Computed values

* AgF6FeK (C2), (100) facet, film 11.8 angstroms in thickness: HSE12 theoretical Eg 3.09 eV
* Zr4SiC2P (P-6m2): DFT (PBEsol) theoretical Eg 0.00 eV
* BaCdPd2 (Pmmn): hybrid DFT (HSE06) theoretical Eg 0.00 eV
* Ca6SO2Cl6 (P-31m): HISS theoretical Eg 5.83 eV
* C2F4LuSc3 (Cm): hybrid DFT (HSE06) theoretical Eg 1.87 eV
* HfS5Se3Sn3 (Pm), nanosheet, 2 ML: optB88-vdW theoretical Eg 0.35 eV
* Ru2Si2Zr (I4/mmm), (100) facet, film 8.1 angstroms in thickness: DFT (PBEsol) theoretical Eg 0.00 eV
* NbO5V (P2_1/m): hybrid DFT (HSE06) theoretical Eg 3.53 eV
* Ag4Al (I4/m): hybrid DFT (HSE06) theoretical Eg 0.00 eV
* Ag2Au6Mn (C2/m), (100) facet, film 8.6 angstroms in thickness: r2SCAN+rVV10 theoretical Eg 0.00 eV
* HgSe2Te (C2/m), nanosheet, 2 ML: GW (G0W0 from r2SCAN) theoretical Eg 1.78 eV
* Ta3W2Mo, (100) film, about 8 Å thick (on the ordered crystal's own axes), with Co for the outermost W: hybrid DFT (HSE06) theoretical Eg 0.00 eV
* BCo6Ta2 (Fm-3m), (111) facet, film 12.7 angstroms in thickness: DFT (r2SCAN) theoretical Eg 0.00 eV
* CaNi5Sc4 (P4/mmm), (101) facet, film 12.4 angstroms in thickness: BEEF-vdW theoretical Eg 0.00 eV
* NbO3Sr (R-3c), (11-20) facet, film 11.4 angstroms in thickness: hybrid DFT (HSE06) theoretical Eg 0.00 eV
* Al3IrLa, thin film exposing the (100) face, thickness ≈ 9 Å, Ga substituted for the outermost Al: HISS+SOC theoretical Eg 0.00 eV
* Na2O2Sr (P-3m1), (11-20) facet, film 11.2 angstroms in thickness: hybrid DFT (HSE06) theoretical Eg 3.03 eV
* RhY3 (Pnma), (100) facet, film 7.1 angstroms in thickness: DFT (r2SCAN) theoretical Eg 0.00 eV [measured: bulk RhY3 (Pnma): band gap 0 eV (a metal, no gap)]
* Al2Mo2Ti (P4/mbm), (100) facet, film 10.1 angstroms in thickness: rev-vdW-DF2 theoretical Eg 0.00 eV
* BaPb4STe4 (Immm): MS1 theoretical Eg 1.02 eV
* NbNi2 (I4/mmm), (001) surface, 7.8 Å film: hybrid DFT (HSE06) theoretical Eg 0.00 eV
* MgPd5Zn2 (I4/mmm), (100) facet, film 4.1 angstroms in thickness: hybrid DFT (HSE06) theoretical Eg 0.00 eV
* AgCa5Pd4 (P4/mmm), (110) facet, film 5.0 angstroms in thickness: HSE12s theoretical Eg 0.00 eV
* AuCo2Sc4, thin film exposing the (0001) face, around 14 Å in thickness, indices relative to the ordered structure's axes, outermost Sc exchanged for Y: hybrid DFT (HSE06) theoretical Eg 0.00 eV